First-principles data

Formula, Symmetry, Case, Theory, Remark, Result
monoclinic NbAs2 (niobium diarsenide), "C2/m, No. 12", "(100) slab, 16.4-Å-thick slab", PBE, -, mean distance to the nearest neighbour 2.634 Å; distance between the film's outermost nuclei 14.79 Å; shortest distance between two atoms 2.505 Å
tetragonal LiSc (110), "P4/mmm, No. 123", 12.5-Å-thick slab, PBEsol, -, mean distance to the nearest neighbour 2.938 Å; distance between the film's outermost nuclei 10.45 Å; shortest distance between two atoms 2.893 Å
orthorhombic ordered W0.5Mo0.5 (010), "Cmmm, No. 65", 6.7-Å-thick slab, PBE, -, mean distance to the nearest neighbour 2.687 Å; distance between the film's outermost nuclei 4.340 Å; shortest distance between two atoms 2.686 Å
tetragonal Mn2Sb (dimanganese antimonide), "P4/nmm, No. 129", "(100) slab, 7.7-Å-thick slab", PBEsol, not the ground state, mean distance to the nearest neighbour 2.585 Å; distance between the film's outermost nuclei 6.481 Å; shortest distance between two atoms 2.558 Å
InGaSSe, R3m, "sheet, 3 layers", PBE+D3(BJ), -, mean distance to the nearest neighbour 2.511 Å; height between the outermost atoms 21.17 Å; mean spacing of the layers 8.062 Å
TaMoGe2Si2, -, "(100) film, about 8 Å thick (on the ordered crystal's own axes), with C for the outermost Ge", PBEsol, -, mean distance to the nearest neighbour 2.238 Å; height between the outermost atoms 6.464 Å; distance from a replaced site to the nearest atom of the rest of the film 1.978 Å
trigonal InAl2P2As (11-20), "P3m1, No. 156", 6.0-Å-thick slab, PBEsol, -, mean distance to the nearest neighbour 2.394 Å; distance between the film's outermost nuclei 4.637 Å; shortest distance between two atoms 2.332 Å
CuAu-type NiPt (110), -, 15.4-Å-thick slab, PBE, -, mean distance to the nearest neighbour 2.615 Å; distance between the film's outermost nuclei 13.41 Å; shortest distance between two atoms 2.576 Å
rock-salt barium monoselenide (001), "Fm-3m, No. 225", 13.1-Å-thick slab, PBEsol, -, mean distance to the nearest neighbour 3.225 Å; distance between the film's outermost nuclei 9.783 Å; shortest distance between two atoms 3.208 Å
TlBiSeTe, R3m, "(11-20) surface, 8.7 Å film", PBEsol, -, mean distance to the nearest neighbour 2.861 Å; distance between the film's outermost nuclei 6.653 Å; shortest distance between two atoms 2.710 Å
fcc cobalt metal (110), -, 4.9-Å-thick slab, PBEsol, -, mean distance to the nearest neighbour 2.365 Å; distance between the film's outermost nuclei 3.416 Å; shortest distance between two atoms 2.365 Å
trigonal CaV2As2 (11-20), "P-3m1, No. 164", 5.9-Å-thick slab, PBE, -, mean distance to the nearest neighbour 2.493 Å; distance between the film's outermost nuclei 4.641 Å; shortest distance between two atoms 2.218 Å
B33 ZrNi, Cmcm, "(110) surface, 9.4 Å film", PBE, -, mean distance to the nearest neighbour 2.593 Å; distance between the film's outermost nuclei 8.112 Å; shortest distance between two atoms 2.546 Å
2H-aluminium phosphide (10-10), -, 10.1-Å-thick slab, PBE, -, mean distance to the nearest neighbour 2.337 Å; distance between the film's outermost nuclei 8.271 Å; shortest distance between two atoms 2.266 Å
trigonal Sc2InGaO6 (10-10), "P-3m1, No. 164", 8.7-Å-thick slab, PBEsol, -, mean distance to the nearest neighbour 2.027 Å; distance between the film's outermost nuclei 7.980 Å; shortest distance between two atoms 1.853 Å
hexagonal CaNi2Si (10-10), "P63/mmc, No. 194", 10.3-Å-thick slab, PBEsol, -, mean distance to the nearest neighbour 2.427 Å; distance between the film's outermost nuclei 8.987 Å; shortest distance between two atoms 2.269 Å